Computed values

MnTiTe3 (R-3) by r2SCAN+rVV10 -> elastic constant (C11) 79.9 GPa, elastic constant (C12) 33.5 GPa, elastic constant (C13) 34.8 GPa, elastic constant (C33) 78.1 GPa, elastic constant (C44) 31.0 GPa, elastic constant (C14) -5.5 GPa